First-principles data

Calculations on WScO4 (Cmmm, no. 65) with r2SCAN+U yield an energy above hull (E_hull) of 0.0 meV atom⁻¹ and a volumetric mass density of 6.93 g/cc.